First-principles data

a-Ga-Zn-O (cation ratio Ga:Zn = 1:2), Zn atom (neighbours O at 1.92, 1.94, 1.99 and 2.05 Å; nearest metal Zn at 2.72 Å; 4.99 Å from the defect) at an O vacancy holding one H (charge 0; as H on metal; the missing O was bonded to 1 Ga and 3 Zn; nearest metals Ga at 1.7 Å, Zn at 2.0 Å, Zn at 2.8 Å, Zn at 3.1 Å and Ga at 3.5 Å)
functional: HSE06 on r2SCAN geometries
remark: not checked against measurements; a learned potential made the glass; the structure isn't a minimum in HSE06; it may ionize in a larger cell; the isotropic part lacks core polarization; this form is never the stable one in HSE06
a_iso(⁶⁷Zn): 17.9 MHz
smallest-magnitude principal value of the ⁶⁷Zn hyperfine tensor: 17.5 MHz
⁶⁷Zn hyperfine principal value (intermediate in magnitude): 17.7 MHz
largest-magnitude principal component of the zinc-67 hyperfine interaction: 18.6 MHz

a-Ga-Zn-O (cation ratio Ga:Zn = 1:5), Zn atom (neighbours O at 1.92, 1.94, 1.98 and 2.21 Å; nearest metal Zn at 2.82 Å; 5.4 Å from the defect) at an O vacancy holding one H (charge 0; as H on metal; the missing O was bonded to 4 Zn; nearest metals Zn at 1.9 Å, Zn at 2.0 Å, Zn at 2.1 Å, Zn at 2.4 Å and Zn at 3.6 Å)
functional: HSE06 on r2SCAN geometries
remark: not checked against measurements; a learned potential made the glass; the isotropic part lacks core polarization; this form is never the stable one in HSE06
a_iso(⁶⁷Zn): 10.5 MHz
smallest-magnitude principal value of the ⁶⁷Zn hyperfine tensor: 10.0 MHz
⁶⁷Zn hyperfine principal value (intermediate in magnitude): 10.0 MHz
largest-magnitude principal component of the zinc-67 hyperfine interaction: 11.6 MHz